Computed values

Formula	Symmetry	Theory	Remark	Atomic volume [A^3/atom]
LiNa2SbSe4	I-4	DFT-LDA	doubtful: it relaxed to a cell whose proportions differ from the given one's by over 8%	26